HSE06 gives Hg on Si's site in 4H-SiC in P63mc (4H polytype, charge 0, spin 1, on the hexagonal site of Si, about Cs symmetry, nucleus: Si with 4 C at 1.84 to 1.88 Å, 1.84 Å from the atom with the most spin) (remark: the isotropic part lacks core polarization) a ²⁹Si Fermi contact term of 11.5 MHz and an anisotropic part b of the silicon-29 hyperfine interaction (where A∥ = a + 2b) of 0.16 MHz.
DD-PBE0 on HSE06 geometries gives Au on Si's site next to Te on Si's site in diamond cubic Si in Fd-3m (charge +1, spin 1, about C3v symmetry, nucleus: Si with 4 Si at 2.34 to 2.36 Å, 5.79 Å from the atom with the most spin, mean of 3 alike) (remark: the ground state is unsure; the isotropic part lacks core polarization) a ²⁹Si Fermi contact term of -5.43 MHz and an anisotropic part b of the silicon-29 hyperfine interaction (where A∥ = a + 2b) of -1.52 MHz.